| Compound | Symmetry | System | Functional | Result | measured |
|---|---|---|---|---|---|
| CdTe | P6422 | (10-12) slab, CdTe-terminated, with CdTe and CdTe beneath | r²SCAN+rVV10 | surface energy γ 0.34 J m-2 | - |
| Ca2P2S6 | P21/c | hole self-trapping | r2SCAN | polaron binding energy 0.23 eV; level energy relative to the VBM (E − E_VBM) 0.81 eV; lattice deformation energy 0.58 eV | - |
| Ni3Sn4 | R-3m | (0001) slab, Sn-terminated, with Ni beneath | r2SCAN | mean in-plane tensile surface stress 0.8 N/m | - |
| CuMg2AlSe4 | I-42m | interstitial H (H_i) | HSE06 | trap level E_t − E_v (+/−) 1.43 eV; trap depth E_c − E_t (+/−) 1.29 eV | - |
| alpha-PbO2-type ZnF2 | - | (001) slab, F-terminated, with Zn beneath, from the bulk band edges | r2SCAN | EA 4.43 eV | - |
| ordered CuAlSe1.5S0.5 | C2 | interstitial H (H_i), under the most favorable growth conditions for the defect | r²SCAN with HSE06 band edges | energy of formation for net charge +1 with the electron chemical potential at the VBM 1.01 eV; energy of formation for net charge -1 with the electron chemical potential at the VBM 2.97 eV | - |
| Nb0.733Ta0.267C | Fm-3m | random alloy | r2SCAN | enthalpy of mixing -3.1 meV atom⁻¹; regular-solution interaction parameter -0.032 eV per shared site; calculated density 9.51 g/cc; volume expansion relative to Vegard's rule 0.0 % | - |
| W2MoSe6 | P3m1 | (0001) surface, ending in Se over W, Se and Se, from the bulk band edges | HSE06 | EA 3.79 eV | - |
| C12H8Hg2I4N6 | P-1 | (111) slab, terminated by I (out of C2N2I), with I, Hg, 2 H, H, C2N2 (out of C2N2I) and CN beneath | r²SCAN+rVV10 | displacement of surface iodine atoms away from the middle of the slab 0.03 Å | - |
| Mn3Co | I4/mmm | (001) slab, terminated by 2 Mn, with Mn beneath and, on the other side, Mn-terminated, with Co beneath | r2SCAN | surface energy averaged over both terminations 1.92 J m-2; half the trace of the mean surface stress tensor (tensile positive) 1.8 N/m | - |
| KPt2S3 | R-3m | Br on S's site | r²SCAN with HSE06 band edges | number of unpaired electrons per defect of charge +1 0.00; number of unpaired electrons per defect of charge 0 1; number of unpaired electrons per defect of charge -1 0.00 | - |
| hexagonal-diamond Ge | P63/mmc | (10-10) slab, Ge-terminated, with Ge beneath | r2SCAN | WF 4.58 eV | Ge (diamond, Fd-3m): work function 4.8 eV |